Calculated properties

Crystal	Space group	Case	Functional	Electron affinity [eV]	measured
zinc-blende SiGe	F-43m	(110) surface, 3.9 Å film, hydrogen-capped	GGA-PBE	2.83	-
ordered AlP$_{0.5}$As$_{0.5}$	#156	(11$\bar{2}$0) facet, 3.9 Å slab	PBE+D4	3.78	-
Ta$_2$O$_5$	#65	(010) facet, 13.1 Å slab	SCAN	4.59	Ta2O5 (phase not stated): electron affinity = 3.3 eV
rock-salt PbSe	#225	(001) facet, 9.4 Å slab	HSE	3.55	PbSe (Fm-3m): electron affinity = 4.2 eV